Simulation summary

| compound | space group | case | functional | workfunction [eV] |
|---|---|---|---|---|
| ordered NiGe0.75Si0.25(10-1) surface | Pm, #6 | outermost layer half a layer of Ge, subsurface Ge and Ni | r2SCAN | 4.7 |
| La2MgZn4Ga3 | P-4m2 | (001) surface, ending in half a plane of Zn over La | r2SCAN | 3.7 |
| RuNi3La2(01-12) surface | R-3m, #166 | outermost layer half a layer of Ni, subsurface La | r2SCAN | 3.0 |
| Bi3RhO7 | C2221 | (110) surface, ending in 2 O over 2 O and 2 Bi | r2SCAN | 6.1 |
| Rh2CaSi2(001) surface | I4/mmm, #139 | outermost layer Si, subsurface 2 Rh | r2SCAN | 4.8 |
| W3Mo | P4/mmm | (100) surface, ending in WMo over 2 W | r2SCAN | 4.7 |
| L12 Pt3Zr(100) surface | Pm-3m, #221 | outermost layer half a layer of Pt, subsurface ZrPt | r2SCAN | 4.8 |
| GaCo4Fe3(001) surface | P4/mmm, #123 | outermost layer 2 Co, subsurface 2 Fe | r2SCAN | 4.1 |